Calculations on Ba₃O₇Ru₂ (space group I4/mmm) with MACE-MPA-0 (machine-learned potential) yield a bulk modulus of 112 GPa.

With SevenNet-0 (machine-learned potential), we obtain for In₂NNi₆ (space group Fm-3m) a bulk modulus of 188 GPa.

With PBEsol, we obtain for Ba₂CaSr₃ (space group Amm2) a bulk modulus of 11 GPa.

Calculations on Sr2TaNO3 (space group Cmcm) with SevenNet-0 (machine-learned potential) yield a bulk modulus of 112 GPa.

Calculations on CuGa₂Te₄ (space group I-42m) with PET-OMAD-S (machine-learned potential) yield a bulk modulus of 35 GPa.

Calculations on ordered Mg₀.₅Hg₀.₂₅Zn₀.₂₅Se₀.₇₅S₀.₂₅ (space group Cm) with PBEsol yield a bulk modulus of 55 GPa.

Calculations on Mg2AsP7 (space group P1) with PET-OMat-S (machine-learned potential) yield a bulk modulus of 53 GPa.

With MACE-MPA-0 (machine-learned potential), we obtain for GaSc₂Se₆Y₃ (space group Cm) a bulk modulus of 66 GPa.